First-principles data

| formula | symmetry | system | theory | result |
|---|---|---|---|---|
| AgIn₂Ga₃S₄Se₄ | P2, #3 | - | r2SCAN+D3(BJ)-ATM | volume 24.5 Å³ per atom |
| MnCoTe | F-43m | +3% uniaxial strain along [111], other dimensions held | rMS-RPBEl | net moment 1.33 μB per atom |